{"compound": "tetragonal AgAsCdO4", "space_group": "I-4", "method": "HSE06", "E_form [eV/atom]": -1.0}
{"compound": "Ba2Sc2Si2O", "space_group": "I4/mmm", "method": "r²SCAN", "E_form [eV/atom]": -1.4}
{"compound": "Rh6Al2B", "space_group": "Fm-3m", "method": "LAK", "remark": "doubtful: it includes the strain energy of another functional's geometry", "E_form [eV/atom]": -0.5}
{"compound": "Ni5GaAs", "space_group": "P4/mmm", "method": "SevenNet-l3i5 (machine-learned potential)", "E_form [eV/atom]": -0.3}
{"compound": "hexagonal ordered Li3As0.5Sb0.5", "space_group": "P-6m2", "method": "GGA-PBEsol", "E_form [eV/atom]": -0.7}
{"compound": "InTaO4", "space_group": "I41/a", "method": "GGA-PBEsol", "E_form [eV/atom]": -2.3}
{"compound": "CoInSb", "space_group": "F-43m", "method": "HSE06", "E_form [eV/atom]": 0.1}
{"compound": "monoclinic C2HgN2S2", "space_group": "P21/c", "experiment": "C2HgN2S2 (thiocyanate, C2/m): formation enthalpy 48 kcal/mol (single crystal)", "method": "HSE06+D3(BJ)", "E_form [eV/atom]": 0.3}